Simulation summary

According to PBEsol+DMFT at 600 K with a fixed double counting, alpha″-Fe₈N (double counting: fixed, kelvin: 600) has a magnetic ions' share of the states at the poorer edge of the gap by DMFT, taken as 0 if there is no gap or a wide band sets it of 0.0 %.
At the PBEsol+DMFT at 600 K with a fixed double counting level, CsCo₂As₂ (I4/mmm, no. 139) (double counting: fixed, kelvin: 600) shows a magnetic ions' share of the states at the poorer edge of the gap by DMFT, taken as 0 if there is no gap or a wide band sets it of 0.0 %.
At the PBEsol+DMFT at 600 K level, rhombohedral perovskite lanthanum manganite (double counting: following, kelvin: 600) shows a magnetic ions' share of the states at the poorer edge of the gap by DMFT, taken as 0 if there is no gap or a wide band sets it of 0.0 %.